Relaxed structures from a DFT study of interstitial N near the interface of amorphous SiO2 on amorphous InGaZnO4

They can include metastable forms and reference structures, such as a clean host or a free molecule. Learned potentials proposed many of the starting structures, and made any amorphous part.

A periodic cell (Ga20In20NO150Si35Zn20, charge +1, net moment 2 μB), relaxed in r2SCAN:
246
Lattice="11 0 0 0 11 0 0 0 26.3236" pbc="T T T"
O 4.809 10.334 -0.001
Zn 0.329 6.081 0.115
Si 9.355 10.069 0.109
O 7.664 9.969 0.178
O 9.817 0.543 0.433
O 6.777 1.879 0.372
O 4.718 3.719 0.505
O 1.532 7.558 0.454
Zn 8.867 2.129 0.591
Ga 6.32 0.153 0.733
O 2.221 2.535 0.735
O 9.51 6.15 0.76
O 2.174 10.49 0.787
In 5.449 5.816 0.869
O 6.65 7.498 1.126
O 10.021 9.032 1.204
N 0.666 4.666 1.78
In 8.627 7.564 1.896
Zn 3.461 3.619 1.965
Ga 0.882 8.653 1.963
In 1.856 0.998 2.177
O 8.857 3.205 2.201
O 1.764 4.96 2.294
O 6.076 10.785 2.493
O 4.453 5.391 2.659
Zn 4.661 9.344 2.736
O 2.653 8.399 2.841
Ga 10.45 3.534 2.946
O 10.894 7.401 3.125
O 0.73 10.229 3.145
O 5.909 2.827 3.164
O 0.37 2.011 3.275
O 3.523 10.869 3.307
O 3.101 2.445 3.457
Zn 7.752 2.407 3.535
Zn 3.652 6.927 3.687
O 8.138 8.528 3.681
Ga 5.643 4.527 3.828
Zn 7.391 10.271 3.895
In 5.008 1.151 4.037
O 7.101 5.627 3.966
Ga 2.256 9.813 4.142
O 8.559 0.791 4.278
Zn 0.663 5.991 4.3
O 5.123 8.163 4.253
O 10.349 4.515 4.526
In 10.658 0.608 4.686
In 9.916 8.235 4.81
Zn 6.832 7.397 4.91
O 2.455 6.133 4.962
Ga 2.581 2.215 5.224
O 6.126 10.834 5.289
O 1.761 0.572 5.389
O 7.285 3.107 5.546
O 4.797 4.584 5.463
In 8.363 4.931 5.51
O 2.692 9.024 5.713
O 10.632 9.838 5.8
O 4.288 1.901 5.939
O 8.635 6.969 5.905
Zn 4.998 9.272 5.989
O 0.234 7.015 6.091
O 10.128 1.851 6.336
O 1.886 3.587 6.274
Ga 3.2 4.995 6.315
In 7.954 1.232 6.404
Zn 10.902 3.624 6.451
Ga 1.947 7.554 6.554
Ga 5.629 3.47 6.746
O 6.227 7.916 6.948
O 9.498 4.771 7.315
In 2.002 10.494 7.259
O 8.197 10.462 7.438
O 3.067 6.405 7.47
Ga 10.025 6.638 7.515
O 6.156 1.801 7.629
O 6.655 4.884 7.606
O 4.246 10.126 7.603
Ga 4.522 0.94 7.7
Zn 10.062 9.815 7.681
O 4.029 3.911 7.915
Ga 7.527 8.812 7.906
O 2.751 1.279 8.172
O 1.575 8.617 8.169
O 9.235 8.117 8.315
Zn 10.366 1.642 8.407
Zn 5.665 6.593 8.376
O 8.504 2.214 8.467
Ga 2.417 3.041 8.475
O 0.339 10.994 8.489
Ga 7.955 4.01 8.65
O 0.567 3.261 8.727
O 0.392 6.151 8.759
Ga 6.811 1.458 9.44
In 2.293 6.97 9.424
O 4.359 7.626 9.506
O 6.853 9.095 9.61
O 5.021 0.714 9.701
Ga 10.781 4.686 9.659
In 4.769 9.604 9.784
O 6.623 3.295 9.932
Zn 4.843 4.108 9.889
O 8.948 4.922 9.927
Zn 0.93 9.667 10.019
O 3.132 3.034 10.258
O 6.269 6.076 10.409
O 3.476 5.554 10.59
O 2.841 10.122 10.752
O 7.665 0.688 10.864
In 8.362 9.621 10.943
O 10.304 10.347 10.859
In 3.138 1.127 11.006
O 1.378 8.01 11.088
Ga 7.919 5.847 11.225
O 0.533 4.982 11.319
Ga 4.777 6.73 11.326
O 9.757 2.525 11.406
Zn 2.355 4.269 11.544
O 8.942 7.313 11.664
Ga 10.566 0.908 11.842
In 7.731 2.636 11.851
O 1.264 1.619 11.966
O 4.771 8.509 12.031
O 5.689 2.508 12.343
In 0.137 6.918 12.356
Zn 10.554 3.848 12.603
O 7.599 4.639 12.581
In 2.698 8.938 12.742
O 7.584 9.483 12.869
O 3.59 1.111 13.076
O 4.571 5.727 13.072
O 9.913 0.069 13.418
O 2.188 6.872 13.384
Si 5.099 1.539 13.541
O 2.453 4.176 13.467
Ga 5.756 9.199 13.532
O 10.218 5.511 13.631
Zn 8.507 7.889 13.57
O 5.924 0.139 13.651
O 10.404 8.403 13.691
O 1.362 10.18 13.742
Zn 7.901 0.198 13.812
In 5.952 4.227 13.906
Si 3.118 5.632 13.896
In 1.888 2.044 14.002
O 8.206 2.112 14.021
O 10.844 2.701 14.13
Si 10.831 9.899 14.142
O 6.614 7.734 14.387
O 4.07 9.213 14.498
O 5.097 2.538 14.784
Si 9.46 2.568 14.977
Si 9.754 5.473 15.182
O 8.644 6.665 15.397
O 9.089 4.047 15.537
O 3.434 5.656 15.481
O 6.362 5.289 15.552
Si 6.988 6.731 15.622
O 10.375 10.04 15.708
O 2.077 2.028 15.982
O 0.04 5.723 16.11
Si 4.042 9.692 16.068
O 9.725 1.566 16.212
O 5.375 10.588 16.254
O 7.893 10.786 16.407
O 2.731 10.524 16.481
Si 9.5 0.024 16.641
Si 3.591 5.121 17.009
O 6.643 7.418 17.038
Si 2.454 1 17.136
O 4.386 3.739 17.062
O 4.206 8.46 17.084
Si 6.51 0.186 17.212
O 6.307 1.782 17.373
O 2.087 4.961 17.611
Si 0.581 5.545 17.611
Si 4.956 2.519 17.924
Si 5.249 7.507 17.867
O 3.782 1.408 17.994
O 4.45 6.114 17.966
O 1.259 0.907 18.223
O 9.887 10.786 18.18
O 0.583 7.033 18.259
O 10.582 4.59 18.464
O 6.489 10.521 18.688
Si 10.897 0.726 19.043
O 10.08 2.106 19.263
O 5.721 8.082 19.317
O 5.355 3.072 19.405
O 2.611 8.178 19.569
Si 10.326 3.62 19.729
Si 1.181 7.422 19.694
Si 5.89 9.61 19.875
O 4.378 10.003 20.331
O 3.083 3.949 20.374
O 0.222 0.057 20.47
O 1.414 6.068 20.537
O 0.181 8.414 20.49
Si 4.663 3.83 20.634
O 9.081 4.156 20.65
O 0.61 3.586 20.697
O 5.179 5.356 20.834
Si 3.337 8.882 20.842
Si 1.785 4.598 21.058
O 6.779 9.768 21.211
Si 0.604 9.749 21.321
O 4.03 7.695 21.726
O 2.184 9.645 21.681
O 4.911 3.008 22.01
Si 4.997 6.435 22.019
Si 8.787 3.957 22.223
O 6.493 6.971 22.275
O 7.499 3.028 22.452
O 1.977 4.737 22.655
O 10.836 9.806 22.725
Si 6.764 10.35 22.739
O 6.07 0.812 22.805
O 8.911 8.021 22.846
Si 6.084 2.407 22.932
O 10.093 3.351 22.957
O 8.495 5.39 23.016
O 8.334 10.586 23.124
Si 7.812 6.894 23.155
O 4.406 5.632 23.336
Si 9.445 9.458 23.417
O 6.076 9.344 23.78
Si 2.951 5.11 23.871
O 5.806 2.853 24.472
Si 10.574 3.447 24.503
O 2.354 6.399 24.697
O 0.782 2.426 24.813
O 2.998 3.773 24.803
O 7.464 6.923 24.751
O 10.85 5.013 24.911
O 2.879 9.14 25.045
O 9.723 9.385 25.006
O 3.039 0.986 25.097
Si 2.291 2.426 25.43
O 9.202 3.185 25.359
In 8.651 5.271 25.46
In 6.184 8.491 25.606
Si 2.777 7.635 25.672
Si 3.202 10.535 25.866
Si 6.018 3.181 26.029
O 4.306 7.303 26.186
O 6.902 4.544 26.259

A periodic cell (Ga20In20NO150Si35Zn20, charge -1), relaxed in r2SCAN:
246
Lattice="11 0 0 0 11 0 0 0 26.3236" pbc="T T T"
O 7.623 10.045 0.073
Si 9.305 10.114 0.068
O 9.799 0.582 0.35
O 6.829 1.952 0.383
O 1.404 7.636 0.403
O 4.715 3.694 0.506
Zn 0.34 5.88 0.516
Zn 8.946 2.208 0.636
Ga 6.332 0.232 0.705
O 2.135 2.511 0.723
In 5.43 5.872 0.828
O 2.203 10.536 0.773
O 9.409 6.178 0.885
O 6.581 7.62 1.17
O 9.901 9.102 1.211
Zn 3.356 3.66 1.887
In 8.568 7.605 2.023
Ga 0.703 8.664 1.957
In 1.912 0.98 2.207
N 0.796 5.092 2.222
O 9.122 3.179 2.27
O 2.26 5.131 2.312
O 6.191 10.839 2.471
O 4.686 5.436 2.663
Ga 10.76 3.664 2.934
O 2.32 8.247 2.888
Zn 4.982 9.305 2.867
O 0.731 10.311 3.133
O 6.076 2.82 3.232
O 10.594 7.574 3.176
O 3.613 10.698 3.264
O 3.268 2.346 3.399
Zn 3.359 6.689 3.374
O 0.593 2.103 3.458
Zn 7.928 2.48 3.558
Ga 5.747 4.528 3.833
O 8.006 8.548 3.824
In 5.033 1.147 3.978
O 7.193 5.652 4.027
Zn 0.591 6.038 4.006
Zn 7.436 10.349 3.992
Ga 2.278 9.7 4.057
O 4.975 8.018 4.242
O 8.613 0.829 4.368
In 10.736 0.636 4.707
O 10.31 4.489 4.652
Zn 6.705 7.362 4.933
O 2.328 6.171 4.976
In 9.815 8.284 4.96
Ga 2.599 2.219 5.142
O 6.003 10.756 5.242
O 1.837 0.574 5.397
O 4.819 4.61 5.444
O 7.325 3.154 5.648
In 8.429 4.975 5.563
O 2.667 9.025 5.71
O 4.325 1.938 5.919
Zn 4.869 9.209 5.923
O 10.685 9.878 5.857
O 8.572 7.018 6.104
O 0.162 7.054 6.143
Ga 3.188 5.025 6.217
O 1.949 3.562 6.276
O 10.205 1.865 6.392
Zn 10.937 3.673 6.382
In 8.051 1.311 6.47
Ga 1.916 7.509 6.467
Ga 5.636 3.472 6.732
O 6.149 7.905 6.925
In 1.983 10.487 7.227
O 8.187 10.421 7.314
O 9.5 4.781 7.43
O 3.044 6.382 7.445
Ga 4.536 0.927 7.596
O 6.179 1.766 7.647
Ga 10.003 6.689 7.585
O 4.24 10.118 7.587
O 6.633 4.889 7.666
Zn 10.045 9.871 7.719
Ga 7.51 8.781 7.818
O 4.079 3.912 7.924
O 2.789 1.261 8.188
O 1.595 8.621 8.182
Zn 5.621 6.555 8.321
Zn 10.44 1.695 8.416
Ga 2.463 3.041 8.415
O 9.217 8.185 8.429
O 0.359 0.015 8.52
O 8.536 2.197 8.505
Ga 7.98 4.007 8.645
O 0.625 3.29 8.733
O 0.358 6.206 8.837
In 2.303 6.962 9.387
Ga 6.793 1.424 9.462
O 4.374 7.597 9.493
O 6.828 9.112 9.525
Ga 10.783 4.684 9.643
O 5.03 0.686 9.729
In 4.749 9.59 9.697
Zn 4.859 4.099 9.843
O 6.639 3.269 9.942
O 8.952 4.845 10.005
Zn 0.957 9.619 9.97
O 3.151 3.026 10.242
O 6.279 6.059 10.443
O 3.473 5.55 10.583
O 2.853 10.09 10.741
In 8.383 9.524 10.82
O 10.32 10.262 10.848
O 7.699 0.655 10.879
In 3.159 1.103 10.932
O 1.401 7.984 11.1
Ga 7.921 5.825 11.242
O 0.546 4.949 11.318
Ga 4.775 6.711 11.31
O 9.792 2.479 11.396
Zn 2.372 4.247 11.517
O 8.967 7.282 11.65
Ga 10.579 0.845 11.784
In 7.766 2.667 11.797
O 1.278 1.548 11.935
O 4.753 8.463 12.044
In 0.147 6.881 12.335
O 5.734 2.487 12.351
Zn 10.601 3.801 12.587
O 7.61 4.631 12.614
In 2.692 8.917 12.71
O 7.558 9.426 12.749
O 3.614 1.089 13.029
O 4.564 5.69 13.077
O 9.93 0.033 13.384
O 2.181 6.842 13.394
Zn 7.913 0.193 13.533
Si 5.116 1.508 13.521
O 2.449 4.139 13.452
Zn 8.511 7.894 13.535
Ga 5.755 9.177 13.501
O 5.939 0.103 13.633
O 10.232 5.471 13.62
O 10.406 8.368 13.689
O 1.368 10.145 13.766
In 5.947 4.192 13.892
Si 3.108 5.596 13.885
In 1.9 1.982 13.954
O 8.219 2.071 13.966
O 10.861 2.661 14.126
Si 10.829 9.867 14.133
O 6.653 7.76 14.405
O 4.071 9.208 14.493
O 5.097 2.496 14.777
Si 9.458 2.519 14.938
Si 9.75 5.424 15.16
O 8.65 6.62 15.395
O 9.075 3.998 15.502
O 6.339 5.29 15.527
O 3.408 5.628 15.477
Si 6.999 6.715 15.613
O 10.348 10.01 15.693
O 2.106 1.992 15.937
O 0.029 5.658 16.108
Si 4.044 9.683 16.057
O 9.702 1.532 16.19
O 5.354 10.607 16.252
O 2.725 10.492 16.505
O 7.878 10.743 16.473
Si 9.479 10.995 16.632
Si 3.581 5.106 17.002
O 6.657 7.38 17.045
Si 2.456 0.989 17.117
O 4.383 3.728 17.054
O 4.228 8.447 17.069
Si 6.492 0.18 17.22
O 6.304 1.78 17.386
O 2.082 4.94 17.621
Si 0.57 5.509 17.609
Si 4.948 2.513 17.925
Si 5.257 7.487 17.859
O 3.773 1.401 17.99
O 4.441 6.103 17.956
O 1.249 0.946 18.196
O 0.559 7.006 18.24
O 9.909 10.772 18.166
O 10.578 4.562 18.477
O 6.432 10.525 18.7
Si 10.899 0.728 19.026
O 10.062 2.093 19.277
O 5.716 8.067 19.31
O 5.33 3.075 19.405
O 2.582 8.144 19.558
Si 1.145 7.4 19.679
Si 10.319 3.605 19.755
Si 5.86 9.595 19.88
O 4.343 9.967 20.331
O 0.248 0.05 20.442
O 3.078 3.976 20.399
O 1.352 6.048 20.529
O 0.147 8.41 20.456
Si 4.66 3.836 20.646
O 0.617 3.553 20.703
O 9.085 4.163 20.671
O 5.197 5.354 20.837
Si 3.306 8.841 20.839
Si 1.764 4.596 21.082
O 6.756 9.767 21.203
Si 0.58 9.735 21.301
O 3.994 7.655 21.714
O 2.153 9.603 21.675
O 4.919 3.008 22.009
Si 4.98 6.417 22.037
Si 8.78 3.999 22.255
O 6.457 6.988 22.296
O 7.509 3.039 22.458
O 1.945 4.763 22.67
O 10.8 9.811 22.689
Si 6.744 10.355 22.734
O 6.065 0.823 22.779
O 8.875 8.038 22.833
Si 6.092 2.416 22.942
O 10.107 3.457 22.989
O 8.456 5.429 23.019
O 8.315 10.598 23.104
Si 7.773 6.924 23.187
O 4.385 5.602 23.332
Si 9.421 9.467 23.411
O 6.049 9.346 23.756
Si 2.912 5.142 23.901
O 5.806 2.845 24.475
Si 10.554 3.519 24.555
O 2.352 6.46 24.666
O 0.743 2.456 24.793
O 2.955 3.801 24.822
O 7.439 6.979 24.777
O 2.872 9.18 25.035
O 9.716 9.402 24.987
O 3.008 1.022 25.053
O 10.854 5.05 25.059
Si 2.244 2.44 25.43
O 9.152 3.236 25.352
In 8.676 5.359 25.534
In 6.117 8.561 25.629
Si 2.685 7.683 25.696
Si 3.201 10.58 25.844
Si 6.022 3.215 26.031
O 6.863 4.615 26.202
O 4.234 7.356 26.215
O 4.827 10.426 26.261

A periodic cell (Ga20In20NO150Si35Zn20, net moment 1 μB), relaxed in r2SCAN:
246
Lattice="11 0 0 0 11 0 0 0 26.3236" pbc="T T T"
O 4.796 10.349 0.009
Si 9.319 10.057 0.105
O 7.629 9.957 0.178
O 9.763 0.532 0.412
O 6.729 1.903 0.41
O 1.534 7.511 0.523
Zn 8.93 2.177 0.591
O 4.563 3.676 0.591
Zn 0.457 5.768 0.562
Ga 6.316 0.168 0.741
N 1.754 2.541 0.665
O 0.483 2.916 0.787
O 2.189 10.505 0.832
In 5.391 5.814 0.931
O 9.553 5.995 0.982
O 6.673 7.454 1.139
O 9.998 9.022 1.186
In 8.657 7.536 1.936
Ga 0.906 8.69 1.953
Zn 3.03 3.939 2.065
O 9.114 3.195 2.208
In 1.981 0.999 2.277
O 1.19 4.848 2.251
O 6.077 10.773 2.498
O 4.365 5.412 2.703
Ga 10.822 3.565 2.764
Zn 4.651 9.37 2.754
O 2.712 8.447 2.859
O 10.934 7.468 3.11
O 0.765 10.253 3.144
O 6.061 2.839 3.173
O 3.237 2.533 3.437
O 3.555 10.91 3.391
O 0.613 2.063 3.503
Zn 7.92 2.477 3.482
O 8.17 8.532 3.697
Ga 5.623 4.504 3.805
Zn 3.681 6.988 3.776
O 7.074 5.633 3.907
Zn 7.436 10.282 3.875
In 5.088 1.212 4.038
Zn 0.806 5.91 3.962
O 8.598 0.81 4.247
Ga 2.262 9.828 4.192
O 5.163 8.2 4.278
O 10.412 4.497 4.457
In 10.677 0.605 4.692
In 9.962 8.18 4.825
Zn 6.856 7.383 4.912
O 2.453 6.123 4.962
Ga 2.559 2.198 5.154
In 8.477 4.917 5.342
O 6.2 10.878 5.295
O 1.796 0.525 5.421
O 4.813 4.583 5.458
O 7.328 3.152 5.589
O 2.693 8.98 5.73
O 10.622 9.827 5.787
O 4.268 1.884 5.92
O 8.621 6.931 5.873
Zn 5.056 9.305 5.987
O 0.22 6.981 6.1
O 10.138 1.852 6.332
O 1.899 3.547 6.275
Zn 10.907 3.641 6.29
Ga 3.198 4.965 6.304
In 7.956 1.233 6.375
Ga 1.923 7.503 6.532
Ga 5.68 3.514 6.749
O 6.243 7.93 6.95
O 9.486 4.747 7.28
In 2.038 10.471 7.28
O 3.048 6.372 7.467
Ga 10.026 6.6 7.507
O 8.206 10.487 7.474
O 6.164 1.827 7.615
O 4.278 10.144 7.583
Ga 4.532 0.97 7.662
O 6.619 4.91 7.682
Zn 10.075 9.812 7.665
O 4.035 3.894 7.904
Ga 7.547 8.818 7.895
O 2.776 1.256 8.229
O 1.589 8.603 8.184
O 9.244 8.104 8.286
Zn 10.397 1.659 8.356
Zn 5.684 6.601 8.379
O 8.518 2.208 8.464
Ga 2.424 3.03 8.457
O 0.352 10.989 8.477
Ga 7.998 4.019 8.597
O 0.592 3.239 8.766
O 0.387 6.145 8.777
Ga 6.852 1.457 9.419
In 2.305 6.956 9.413
O 4.373 7.628 9.498
O 6.867 9.074 9.604
O 5.066 0.707 9.694
Ga 10.802 4.666 9.664
Zn 4.873 4.107 9.848
In 4.787 9.608 9.751
O 6.655 3.29 9.93
O 8.966 4.908 9.922
Zn 0.948 9.646 9.992
O 3.163 3.042 10.253
O 6.285 6.085 10.431
O 3.495 5.56 10.589
O 2.863 10.116 10.741
O 7.695 0.686 10.869
In 8.383 9.61 10.908
O 10.328 10.322 10.851
In 3.164 1.125 10.961
O 1.401 8.005 11.093
Ga 7.939 5.842 11.213
O 0.556 4.974 11.327
Ga 4.789 6.731 11.326
O 9.782 2.525 11.406
Zn 2.385 4.266 11.537
O 8.969 7.304 11.656
Ga 10.585 0.899 11.806
In 7.75 2.665 11.811
O 1.286 1.597 11.949
O 4.774 8.5 12.043
In 0.15 6.91 12.346
O 5.721 2.513 12.354
Zn 10.585 3.838 12.605
O 7.62 4.649 12.585
In 2.705 8.938 12.728
O 7.584 9.468 12.83
O 3.613 1.109 13.049
O 4.578 5.723 13.085
O 9.933 0.065 13.393
O 2.196 6.87 13.394
Si 5.115 1.538 13.537
O 2.463 4.17 13.467
Ga 5.765 9.2 13.528
O 10.228 5.504 13.626
Zn 8.516 7.888 13.553
O 5.939 0.134 13.652
Zn 7.917 0.214 13.684
O 10.411 8.397 13.684
O 1.373 10.171 13.757
In 5.967 4.22 13.896
Si 3.123 5.627 13.901
In 1.905 2.023 13.976
O 8.221 2.106 13.997
O 10.864 2.691 14.136
Si 10.835 9.895 14.133
O 6.641 7.756 14.407
O 4.083 9.223 14.506
O 5.102 2.533 14.785
Si 9.469 2.552 14.963
Si 9.759 5.457 15.172
O 8.656 6.651 15.403
O 9.091 4.031 15.524
O 6.361 5.296 15.542
O 3.425 5.654 15.492
Si 7.002 6.73 15.627
O 10.352 10.033 15.692
O 2.105 2.017 15.958
O 0.049 5.694 16.1
Si 4.055 9.7 16.073
O 9.719 1.554 16.205
O 5.371 10.616 16.273
O 2.735 10.514 16.497
O 7.886 10.777 16.474
Si 9.493 0.014 16.643
Si 3.587 5.13 17.021
Si 2.464 1.002 17.126
O 4.383 3.748 17.081
O 6.66 7.402 17.055
O 4.232 8.466 17.088
Si 6.502 0.201 17.244
O 6.307 1.8 17.409
O 2.084 4.977 17.634
Si 0.569 5.539 17.609
Si 4.948 2.529 17.947
Si 5.264 7.508 17.877
O 3.78 1.412 18
O 4.451 6.123 17.977
O 1.264 0.937 18.209
O 0.539 7.036 18.239
O 9.92 10.771 18.174
O 10.566 4.585 18.46
O 6.452 10.543 18.726
Si 10.909 0.732 19.031
O 10.07 2.099 19.246
O 5.726 8.089 19.329
O 5.317 3.078 19.438
O 2.566 8.164 19.558
Si 10.302 3.612 19.724
Si 1.122 7.434 19.677
Si 5.855 9.618 19.9
O 4.328 9.984 20.325
O 3.082 4.045 20.421
O 0.25 0.08 20.463
O 1.32 6.085 20.534
O 0.13 8.446 20.458
O 9.036 4.122 20.625
O 0.602 3.582 20.676
Si 4.658 3.851 20.675
Si 3.299 8.854 20.835
O 5.25 5.353 20.873
Si 1.737 4.631 21.068
Si 0.576 9.758 21.313
O 6.712 9.789 21.253
O 3.999 7.664 21.703
O 2.15 9.606 21.69
O 4.87 3.009 22.043
Si 4.987 6.431 22.048
Si 8.735 3.99 22.21
O 6.437 7.016 22.402
O 7.449 3.064 22.491
O 1.89 4.79 22.666
O 10.798 9.831 22.707
O 8.866 8.055 22.837
Si 6.73 10.373 22.784
O 6.035 0.835 22.865
O 10.067 3.452 22.935
O 8.472 5.433 22.945
Si 6.042 2.434 22.995
O 8.308 10.619 23.121
Si 7.812 6.899 23.198
O 4.353 5.609 23.324
Si 9.411 9.482 23.412
O 6.07 9.366 23.84
Si 2.893 5.125 23.868
O 0.734 2.37 24.531
O 5.724 2.872 24.529
Si 10.526 3.463 24.491
O 2.347 6.395 24.726
O 2.946 3.746 24.751
O 7.547 6.903 24.812
O 9.691 9.395 24.994
O 3.012 0.987 25.131
O 10.869 4.952 25.098
O 2.838 9.129 25.092
Si 2.179 2.394 25.245
O 9.109 3.169 25.28
In 8.665 5.253 25.631
In 6.198 8.462 25.645
Si 2.742 7.616 25.725
Si 3.196 10.52 25.898
Si 5.894 3.183 26.11
O 4.293 7.305 26.211
O 6.807 4.543 26.319

A periodic cell (Ga20In20NO150Si35Zn20, charge +3), relaxed in r2SCAN:
246
Lattice="11 0 0 0 11 0 0 0 26.3236" pbc="T T T"
Si 9.336 9.907 0.102
O 7.661 9.893 0.192
O 6.931 1.842 0.301
O 1.596 7.743 0.306
O 9.866 0.344 0.495
O 4.818 3.599 0.477
Zn 8.992 1.993 0.589
O 2.272 10.662 0.683
Ga 6.388 0.163 0.761
O 2.202 2.69 0.76
In 5.444 5.745 0.798
O 6.845 7.271 1.026
O 9.554 5.523 1.11
N 10.818 5.452 1.086
O 9.899 8.739 1.152
O 0.363 4.746 1.947
Zn 3.583 3.506 1.98
Ga 0.631 8.559 2.023
In 1.806 0.991 2.143
O 8.821 3.023 2.225
In 8.497 7.428 2.217
O 4.379 5.321 2.543
O 6.2 10.935 2.541
O 2.157 8.152 2.995
Ga 10.303 3.435 3.126
O 0.627 10.24 3.078
O 5.811 2.87 3.175
O 10.478 7.28 3.189
Zn 5.021 9.459 3.222
O 3.49 10.696 3.226
O 0.377 2.014 3.319
O 3.061 2.354 3.452
Zn 7.626 2.367 3.564
Zn 3.457 6.839 3.577
Ga 5.611 4.602 3.808
O 7.127 5.661 3.913
O 7.979 8.582 3.866
In 4.878 1.153 3.997
Ga 2.171 9.725 4.084
Zn 7.395 10.371 4.149
O 4.98 7.871 4.226
O 8.541 0.852 4.427
Zn 0.491 5.954 4.364
O 10.201 4.463 4.635
In 10.669 0.593 4.729
O 2.328 5.75 4.668
Zn 6.712 7.357 5.04
In 9.772 8.268 4.977
O 5.701 10.511 5.076
Ga 2.554 2.201 5.264
O 1.785 0.535 5.358
O 4.812 4.662 5.459
O 7.232 3.091 5.554
In 8.25 4.926 5.625
O 2.659 8.975 5.698
O 10.758 9.802 5.824
O 4.309 1.939 5.93
O 8.544 6.949 6.018
O 0.17 6.995 6.098
Zn 4.745 9.09 6.1
Ga 3.132 5.02 6.2
O 1.879 3.554 6.332
O 10.221 1.834 6.409
In 8.103 1.386 6.564
Zn 10.897 3.64 6.564
Ga 5.572 3.459 6.745
Ga 1.791 7.654 6.656
O 6.15 7.898 6.974
O 8.188 10.358 7.062
O 2.936 6.418 7.349
In 1.956 10.534 7.271
O 9.478 4.775 7.377
O 6.167 1.75 7.649
O 6.685 4.867 7.576
Ga 9.966 6.636 7.591
Ga 4.505 0.923 7.719
Zn 10.028 9.863 7.694
O 4.155 10.121 7.668
O 4.043 3.956 7.91
Ga 7.481 8.852 7.866
O 2.728 1.327 8.099
O 1.528 8.662 8.219
O 9.196 8.17 8.318
Zn 5.708 6.563 8.432
O 0.305 0.007 8.525
O 8.536 2.237 8.526
Ga 2.425 3.083 8.45
Zn 10.412 1.686 8.591
Ga 7.94 4.025 8.713
O 0.569 3.312 8.752
O 0.371 6.192 8.785
In 2.298 6.966 9.435
Ga 6.7 1.482 9.522
O 4.345 7.618 9.467
O 6.846 9.258 9.547
O 4.945 0.737 9.722
Ga 10.778 4.723 9.701
In 4.73 9.6 9.831
O 6.589 3.327 9.935
Zn 4.804 4.101 9.903
O 8.945 4.953 9.962
Zn 0.905 9.679 10.086
O 3.104 3.038 10.244
O 6.304 6.148 10.408
O 3.49 5.554 10.588
O 2.817 10.14 10.779
O 7.641 0.721 10.873
O 10.286 10.395 10.889
In 8.345 9.655 10.972
In 3.109 1.148 11.051
O 1.389 8.009 11.092
O 0.55 5.008 11.341
Ga 7.932 5.885 11.269
Ga 4.788 6.731 11.341
O 9.765 2.536 11.411
Zn 2.359 4.268 11.559
O 8.949 7.361 11.672
Ga 10.572 0.93 11.916
In 7.749 2.635 11.912
O 1.262 1.665 12.004
O 4.793 8.534 11.996
O 5.691 2.521 12.338
In 0.158 6.942 12.391
Zn 10.569 3.864 12.618
O 7.593 4.653 12.588
In 2.713 8.954 12.764
O 7.603 9.519 12.9
O 3.591 1.132 13.101
O 4.589 5.748 13.062
O 2.211 6.894 13.395
O 9.914 0.082 13.473
Si 5.108 1.558 13.546
O 2.474 4.198 13.478
Ga 5.78 9.215 13.526
O 10.217 5.53 13.632
Zn 8.531 7.923 13.592
O 5.936 0.162 13.655
O 10.428 8.423 13.723
O 1.375 10.208 13.731
In 5.962 4.249 13.932
Si 3.142 5.654 13.903
Zn 7.904 0.204 13.952
In 1.909 2.082 14.049
O 8.223 2.138 14.058
O 10.857 2.721 14.14
Si 10.859 9.919 14.175
O 6.626 7.728 14.364
O 4.1 9.214 14.481
O 5.106 2.559 14.787
Si 9.485 2.601 15.009
Si 9.778 5.507 15.194
O 8.666 6.698 15.403
O 3.488 5.67 15.478
O 9.125 4.081 15.567
O 6.393 5.306 15.571
Si 7.01 6.752 15.619
O 10.448 10.067 15.751
O 2.069 2.054 16.029
O 0.079 5.775 16.097
Si 4.079 9.698 16.053
O 9.766 1.599 16.239
O 5.429 10.57 16.237
O 2.776 10.55 16.436
O 7.945 10.812 16.353
Si 9.551 0.054 16.658
Si 3.639 5.137 17.009
O 6.667 7.463 17.023
Si 2.491 0.998 17.144
O 4.423 3.75 17.07
O 4.219 8.468 17.074
Si 6.559 0.193 17.183
O 6.347 1.787 17.345
O 2.131 4.992 17.6
Si 0.636 5.599 17.592
Si 4.999 2.518 17.91
Si 5.276 7.529 17.856
O 3.829 1.404 17.984
O 4.495 6.129 17.97
O 0.653 7.084 18.247
O 9.894 10.826 18.209
O 1.323 0.835 18.252
O 10.641 4.649 18.456
O 6.576 10.528 18.658
Si 10.949 0.73 19.061
O 10.202 2.15 19.259
O 5.75 8.106 19.307
O 5.401 3.057 19.4
O 2.679 8.276 19.534
Si 10.393 3.67 19.706
Si 1.269 7.486 19.668
Si 5.967 9.633 19.848
O 4.473 10.065 20.335
O 3.113 3.931 20.358
O 0.235 0.083 20.511
O 1.562 6.144 20.516
O 0.262 8.443 20.501
Si 4.694 3.814 20.616
O 9.097 4.156 20.591
O 0.62 3.714 20.751
O 5.204 5.345 20.825
Si 3.412 8.951 20.815
Si 1.861 4.664 21.036
O 6.876 9.767 21.178
Si 0.677 9.777 21.334
O 4.099 7.737 21.685
O 2.263 9.7 21.677
Si 5.08 6.489 21.946
O 4.922 2.993 22.003
Si 8.787 3.905 22.138
O 6.591 7.001 22.167
O 7.516 2.966 22.361
O 2.1 4.822 22.646
Si 6.835 10.319 22.71
O 6.106 0.764 22.806
O 9.028 7.981 22.77
O 10.931 9.793 22.763
Si 6.109 2.362 22.882
O 10.06 3.277 22.93
O 8.481 5.334 22.959
Si 7.89 6.893 23.058
O 8.403 10.553 23.124
O 4.551 5.738 23.336
Si 9.516 9.422 23.386
O 6.173 9.272 23.732
Si 3.094 5.233 23.823
O 5.899 2.85 24.423
Si 10.629 3.462 24.421
O 2.466 6.593 24.601
O 0.933 2.599 24.745
O 10.725 5.122 24.692
O 7.584 6.919 24.681
O 3.073 4.013 24.895
O 3.052 9.321 24.967
O 9.729 9.259 24.992
O 3.207 1.21 25.1
In 8.619 5.196 25.28
O 9.384 3.19 25.447
Si 2.405 2.604 25.46
Zn 0.732 6.355 25.629
Si 2.923 7.853 25.628
In 6.282 8.483 25.579
Si 3.344 10.722 25.82
Si 6.122 3.113 25.984
O 6.967 4.513 26.226
O 4.412 7.386 26.165
O 4.93 10.45 26.244
